DFT results

When C18H14Te (C2/c) is calculated with r2SCAN+rVV10, the zz component of the Te electric-field-gradient tensor in its principal axis system is -104 ×10²¹ V/m² and the quadrupole asymmetry parameter for tellurium is 0.49.

When La2Zn3In intermetallic (Fmmm) is calculated with r²SCAN, the Zn–Zn nearest-neighbor distance is 2.61 angstrom, the shortest Zn–In bond length is 2.73 angstrom, the shortest La–Zn bond length is 3.24 angstrom and the shortest La–In bond length is 3.35 angstrom.

We ran r²SCAN on Ag3AuIn intermetallic (Pnma) and found that its heat of formation is -0.07 eV per atom.

When GeSbSe (Pnna) is calculated with r2SCAN+rVV10, the in-plane conduction-band effective mass is 0.34 m₀, the density of states effective mass for electrons is 0.79 m₀, the CB effective density of states at 300 K is 1.8e+19 cm^-3, the energy offset of the second conduction band from the first is 0.00 eV, the hole effective mass is 1.1 m₀ and the hole effective mass parallel to the layers is 1.1 m₀.

When Ag2PSe3 (P2_12_12_1) is calculated with r2SCAN shifted to the HSE06 gap, the calculated energy difference ΔE (absorption onset minus band gap) is 0.21 eV, the E_onset (direct absorption, α = 10/μm) is 2.50 eV, the direct absorption coefficient at 589 nm is 1.3 per μm and the ideal PCE at 0.5 μm absorber thickness (direct transitions only) is 19.2 %.

When Sc2AuGa (P4/mmm) is calculated with r²SCAN, the bulk modulus is 97 GPa.

When nickel chromium selenide (Ni2CrSe4) (Imma) is calculated with r²SCAN, the average Bader charge of Ni is 0.53 e, the average Bader charge of Cr is 1.22 e and the average Bader charge of Se is -0.57 e.

When calcium copper phosphide (CaCu3P2) (C2/m) is calculated with r²SCAN, the DOS at EF is 0.17 per eV per atom.